Calculated properties

Task: estimate the r2SCAN result for NaCu6As3 [Cm].
Answer: volume per atom 17 A^3/atom

Task: estimate the DFT (HSE06) result for MgFeO$_2$ [I4$_1$/a] (start: HSE06).
Answer: energy gap E$_g$ of the HSE06 starting point for one-shot GW 2.33 eV